| formula | space group | functional | softest optical mode frequency at q = 0 (negative if unstable) [cm-1] | orientationally averaged electronic relative permittivity εr,∞ | static refractive index n(0) averaged over directions |
|---|---|---|---|---|---|
| ordered In0.375Al0.625N | Pm, monoclinic | PBEsol | 78.84 | 5.696 | 2.387 |